{"formula": "film of α-W(110) on Ca₂Nb₂O₇(110)", "xc": "r2SCAN+rVV10", "closest atomic contact across the interface [Å]": 2.00, "interface dipole [eV]": 1.72}
{"formula": "film of Al(100) on Ba₅Sb₄(100)", "xc": "r2SCAN+rVV10", "closest atomic contact across the interface [Å]": 2.92, "interface dipole [eV]": 0.440}
{"formula": "film of CoGe₂(110) on Li₃N(11-20), fit 2", "xc": "r2SCAN+rVV10", "closest atomic contact across the interface [Å]": 1.81, "interface dipole [eV]": 3.04}
{"formula": "Fm-3m Pd(100) on I-4 ZnIn2Te4(100)", "xc": "r2SCAN+rVV10", "closest atomic contact across the interface [Å]": 2.45, "interface dipole [eV]": -0.561}